r2SCAN gives Er₂(C₂O₄)(HPO₃)₂·4H₂O [#2] an electron mass (at 11° from [011]) of 6.7 m_e and an electron mass (at 11° from the normal to the bc plane) of 11 m_e. r2SCAN predicts that Y₄ZnSe₃ [#139] has a colour CIELAB (L*) of 68, a colour CIELAB (a*) of 1, a colour CIELAB (b*) of 4 and a colour CIELAB (C*) of 4. r²SCAN+U predicts that Ba₇Mn(BO₃)₆ [#148] has an effective density of valence states at 300 K of 9.1e+20 per cm³, a distance to the next valence band of its spin of 0.00 eV and a distance to the valence top of the other spin of 0.02 eV. HSE06 gives Ge4As2Te7 [R-3m] a calculated band gap of 0.32 eV. r²SCAN+U gives RaFeAtO₆ [#149] a volume of 16.6 Å³/atom. r2SCAN predicts that Pt7Ge [Fm-3m] has a plasma frequency of 4.35 eV, a rms Fermi velocity of 3.12 ×10⁵ m/s and a resistivity times mean free path of 8.69 ×10⁻¹⁶ Ω m². r²SCAN+rVV10 predicts that Li₂ZnI₃Br [#31] has a mean Bader charge (Li) of 0.89 e, a mean Bader charge (Zn) of 0.88 e, a mean Bader charge (I) of -0.64 e and a mean Bader charge (Br) of -0.73 e. Experiment gives HfN (Fm-3m) a bulk modulus of 260 GPa. r2SCAN predicts that HfN [P63/mmc] has a bulk modulus of 278 GPa. r2SCAN predicts that Y2Co3Al14 [P63/mmc] has an electrons per atom (filled shells, Y 4d) of 2.3, a band centre from the Fermi level (filled shells, Y 4d) of -2.79 eV, an electrons per atom (filled shells, Co 3d) of 8.1, a band centre from the Fermi level (filled shells, Co 3d) of -2.18 eV, an electrons per atom (filled shells, Al 3p) of 2.2 and a band centre from the Fermi level (filled shells, Al 3p) of -4.39 eV. r²SCAN+rVV10 gives C5H5NO3SZn [P21/c] a hole mass (along a) of 2.6 m_e and a hole mass (along b) of 3.6 m_e. r²SCAN+rVV10 gives Cs₆AgBr₅ [#12] a formation energy of -1.64 eV/atom. r²SCAN+U+rVV10 shifted to the HSE06 gap gives CeNiBr6 [P-31m] a refractive index at 589 nm (across c) of 2.15 and a refractive index at 589 nm (along c) of 2.45.